Computed values

Q: What does RPBE//r2SCAN+rVV10 give for the etch step *Ga + *NH2 + HF(g) + HF(g) → *Ga-F + HF(g) + NH3(g) (HF turning NH2 into NH3, with a second HF as the proton's relay) on (0001)-oriented GaN whose top Ga sites are 75% NH2-covered and otherwise NH3-covered (surface area of 1.05 nm² per cell) (remark: not checked against measurements; includes a rearrangement after desorption; the polar slab has an unscreened field)?
A: The total desorption energy of both volatile products is -2.20 eV.

Task: estimate the rev-vdW-DF2//r2SCAN+rVV10 result for the etch step *Ta + *OH + HF(g) + NH3(g) → *Ta-F + H2O(g) + NH3(g) (HF turning OH into H2O, with NH3 as the proton's relay) on amorphous Ta2O5 slab terminated with OH at an areal density of 4.7 nm⁻² (at a site with one Ta that starts bonded to O at 1.88, O at 1.89, O at 1.90, O at 1.91 and O at 2.05 Å, 1.27 nm² cell) (remark: not checked against measurements; a better way to the gas may need less; one patch of a glass that a learned potential made; the surface is metastable, as it has a lower form).
Answer: energy cost of releasing both volatile products from the surface into the gas phase 1.48 eV

Task: estimate the RPBE//r2SCAN+rVV10 result for the etch step *In + *OH + HCl(g) + H2O(g) → *In-Cl + H2O(g) + H2O(g) (HCl turning OH into H2O, with H2O as the proton's relay) on hydroxylated bixbyite In2O3 (111) surface at a bridging-OH density of 3.4 nm⁻² (simulation cell of 1.78 nm²) (remark: not checked against measurements; includes a rearrangement after desorption).
Answer: energy cost of releasing both volatile products from the surface into the gas phase 0.47 eV